Simulation summary

Calculations on Au2V3S6Te (P-62m) with DFT-PBEsol yield a V/N of 16.7 Å³ per atom.

With SCAN, we obtain for Sr2HfZrO6 (Fm-3m) a V/N of 14.0 Å³ per atom.